Computed values

Calculations on CH2CCHC(CH2)O* on Mo(110) with rev-vdW-DF2 (remark: this method missed its lab check) yield an E_form (ref. CH4(g), H2O(g), H2(g)) of 2.97 eV.

With RPBE//r2SCAN+rVV10, we obtain for the reaction OH(surface) + HF(g) → F(surface) + H2O(g) on rearranged configuration of the OH-covered amorphous SiO2 surface after exchange of 4.1 OH groups per nm² for F (1.45 nm^2 surface supercell) (remark: not checked against measurements; a rebuilt layer, which a real surface needn't reach; one patch of a glass that a learned potential made) a coverage-averaged reaction energy, 0 → this coverage of -0.34 eV and an incremental reaction energy, averaged from 2.8 per nm² up to this coverage of -0.22 eV.

With r2SCAN+rVV10, we obtain for Mg-Ge co-doped wurtzite GaN with 16.7% Mg and 16.7% Ge on the cation sites (fully relaxed, single Ga32Mg8Ge8N48 SQS) (remark: this method missed its lab check) an ε∞ (E ⊥ c) of 5.30 and an electronic dielectric constant along [0001] of 5.47.

With PBEsol on HSE06 geometries, we obtain for Zn on Si's site next to interstitial Fe in diamond cubic Si in Fd-3m (charge 0, spin 2, about Cs symmetry, nucleus: Si with 4 Si at 2.36 to 2.41 Å and 1 Fe at 2.75 Å, 2.75 Å from the atom with the most spin) (remark: the isotropic part lacks core polarization) an A_iso(²⁹Si) of -5.02 MHz and a ²⁹Si dipolar hyperfine coupling T (A∥ = a_iso + 2T) of -1.18 MHz.

With ωB97M-V//ωB97X-D3(BJ), we obtain for the gas-phase dissociative electron attachment e⁻ + MoCp2Br → MoCpBr⁻ + Cp (remark: not checked against measurements) a thermochemical threshold Eth(0 K) of 2.69 eV.

Calculations on the point defect Cl_i in wurtzite BeO in P6_3mc with r2SCAN with HSE06 band edges (remark: a lower state may be missing; the guest may have taken a host atom's site; the host's gap may be too narrow; the carriers probably lie mostly on the host's atoms) yield a (+/−) defect level above the top of the valence band of 4.84 eV and a (+/−) defect level below the bottom of the conduction band of 4.72 eV.

Calculations on gas-phase negative ion formation via e⁻ + AlHBr → AlH + Br⁻ with CCSD(T)//ωB97X-D3(BJ) (remark: not checked against measurements) yield a thermochemical threshold Eth(0 K) of -0.35 eV.

With HSE06-D3//r2SCAN+rVV10, we obtain for WF6 on the aminated (001) surface of monoclinic HfO2, carrying 3.8 bridging NH2 and 3.8 bridging OH groups per nm² (intact molecule, surface coverage 0.95 nm^-2) (remark: not checked against measurements; the surface is metastable, as it has a lower form; at best metastable, as a reacted form is lower in r2SCAN+rVV10) an adsorption energy, negative when adsorption is favourable of -1.29 eV.

Calculations on N2 adsorbed on Si-terminated PtSi(011) (axes b < a < c) with optB88-vdW//rev-vdW-DF2 (remark: the same calculation in rev-vdW-DF2 missed its lab check) yield a surface binding energy of the adsorbate, Eb (negative if bound) of -0.15 eV and an energy of formation from NH3(g) and H2(g) of 1.40 eV.

Calculations on hydrolytic cleavage of the silicon–carbon bond of the low-k organosilicate model compound Si(CH3)3-CH3 by H3O⁺ in aqueous acid (3 additional explicit water molecules, 1 M etchant, dissociative pathway) with DLPNO-CCSD(T)/CBS//B3LYP-D4 plus ωB97M-V/SMD solvation (remark: this method missed its lab check; probably too high, as the hydronium must stay beside the bond) yield a ΔGRC relative to isolated reactants (T = 25 °C) of 34.8 kJ mol⁻¹, a Gibbs energy of the first transition state relative to the separated reactants (Si-C breaks and H transfer, 25 °C) of 166.1 kJ/mol, a relative Gibbs free energy of the intermediate at 25 °C (bond broken and not replaced, separated reactants = 0) of 137.2 kJ mol⁻¹, a ΔG(TS2, Si–O formation + H transfer) vs. separated reactants at 25 °C of 144.8 kJ mol⁻¹ and a free energy of the product complex with respect to the isolated reactants at 25 °C of -51.1 kJ mol⁻¹.

With r2SCAN on r2SCAN+rVV10 geometries, we obtain for the reaction Si-N + NH3 → Si-NH2 + H-N of one molecule with one Si-N bond in silicon-rich amorphous SiN:H containing 13 at.% hydrogen (modeled as Si52N56H16) (attack on Si with 3 N and 1 Si neighbours at one 1.78 Å bond chosen for a low-lying transition state, the departing N joined to 3 Si at 103° and 113° to the bond) (remark: barely checked against measurements; the glass is a bond-switching model; probably about 0.2 eV too low, to judge by coupled cluster on molecules) a relative TS energy ΔETS (w.r.t. the gas-phase reactant and guest-free glass) of 0.27 eV and an activation energy Ea from the lowest-energy pre-reaction state at the bond of 0.94 eV.

With LDA on r2SCAN+rVV10 geometries, we obtain for a (001) slab in vacuum with 7 cation layers cleaved from bulk α-PbO2-type SnO2 (space group Pbcn) (indexed with a = 4.7 Å, b = 5.7 Å, c = 5.2 Å, no adsorbates) (remark: not checked against measurements) a surface energy per unit area (mean of both faces) of 1.81 J/m2, an energy with the rutile-structured bulk (P42/mnm) taken as zero of 473.0 meV per cation, a bulk transformation energy from rutile (P42/mnm) to the polymorph from which the slab was cut of 36.8 meV per cation and an absolute electrostatic potential energy difference between the vacuum regions on either side of the slab of 0.00 eV.